Calculations on CMo2Si2Sr (No. 123) with DFT (r2SCAN) yield a permittivity at 633 nm (ε1) of 3.9 and a permittivity at 633 nm (ε2) of 24.
With DFT (r2SCAN), we obtain for CaIr2TaTi (No. 119) a field gradient Vzz (Ca) of 1.83 ×10²¹ V/m², a field gradient's asymmetry (Ca) of 0.00, a quadrupole coupling size (Ca) of 1.81 MHz, a highest NQR line (Ca) of 0.388 MHz, a field gradient Vzz (Ti) of 4.60 ×10²¹ V/m² and a field gradient's asymmetry (Ti) of 0.00.
With hybrid DFT (HSE06), we obtain for Br6NaPuRb (No. 163) a calculated least direct gap of 2.28 eV.
Calculations on Cs2F12Fe3Zn (No. 12) with r2SCAN+U shifted to the HSE06 gap yield a calculated onset above band gap of 0.00 eV, an onset of direct absorption at 10 per μm of 5.57 eV, a direct absorption at 589 nm of 0.00 per μm and an efficiency of an ideal solar cell 0.5 μm thick by direct absorption of 6.8 %.